Calculated properties

1. RhPtZn2 (Fm-3m): DFT (r2SCAN) mean Bader charge (Rh) -0.36 e, mean Bader charge (Pt) -0.81 e, mean Bader charge (Zn) 0.59 e
2. CrCu7 (No. 225): DFT (r2SCAN) mean Bader charge (Cr) 0.72 e, mean Bader charge (Cu) -0.10 e
3. BaSrNiRh (No. 160): r²SCAN+rVV10 mean Bader charge (Ba) 0.84 e, mean Bader charge (Sr) 0.99 e, mean Bader charge (Ni) -0.61 e, mean Bader charge (Rh) -1.22 e
4. TaSeBr (No. 12): r²SCAN+rVV10 mean Bader charge (Ta) 1.40 e, mean Bader charge (Se) -0.80 e, mean Bader charge (Br) -0.59 e
5. La2Ni5Al5 (Pm): DFT (r2SCAN) mean Bader charge (La) 1.36 e, mean Bader charge (Ni) -1.58 e, mean Bader charge (Al) 1.03 e
6. Tl3La2ScS6 (No. 12): r²SCAN+rVV10 mean Bader charge (Tl) 0.60 e, mean Bader charge (La) 1.90 e, mean Bader charge (Sc) 1.88 e, mean Bader charge (S) -1.25 e
7. Zr3C2 (R-3m): DFT (r2SCAN) mean Bader charge (Zr) 1.43 e, mean Bader charge (C) -2.15 e
8. filled skutterudite LaFe4As12 (No. 204): DFT (r2SCAN) mean Bader charge (La) 1.59 e, mean Bader charge (Fe) 0.25 e, mean Bader charge (As) -0.21 e
9. ordered Mg0.75Zn0.25O (No. 215): DFT (r2SCAN) mean Bader charge (Mg) 1.73 e, mean Bader charge (Zn) 1.23 e, mean Bader charge (O) -1.60 e
10. BaMn(PO4)2 (C2/m): r²SCAN+U mean Bader charge (Ba) 1.72 e, mean Bader charge (Mn) 2.15 e, mean Bader charge (P) 3.88 e, mean Bader charge (O) -1.45 e
11. Sr2InO3F (No. 129): DFT (r2SCAN) mean Bader charge (Sr) 1.62 e, mean Bader charge (In) 1.92 e, mean Bader charge (O) -1.43 e, mean Bader charge (F) -0.88 e
12. Cu2HgI2Cl2 (No. 3): r²SCAN+rVV10 mean Bader charge (Cu) 0.54 e, mean Bader charge (Hg) 0.56 e, mean Bader charge (I) -0.21 e, mean Bader charge (Cl) -0.61 e
13. C21H15F2NO (No. 4): r²SCAN+rVV10 mean Bader charge (C) 0.14 e, mean Bader charge (H) 0.06 e, mean Bader charge (O) -1.17 e, mean Bader charge (N) -1.27 e, mean Bader charge (F) -0.68 e
14. Sc4Ru7Ge6 (Im-3m): DFT (r2SCAN) mean Bader charge (Sc) 1.62 e, mean Bader charge (Ru) -0.64 e, mean Bader charge (Ge) -0.34 e
15. VW2Si6 (No. 21): DFT (r2SCAN) mean Bader charge (V) 0.91 e, mean Bader charge (W) 0.14 e, mean Bader charge (Si) -0.20 e
16. ErPd3S4 (Pm-3n): DFT (r2SCAN) mean Bader charge (Er) 2.03 e, mean Bader charge (Pd) 0.30 e, mean Bader charge (S) -0.73 e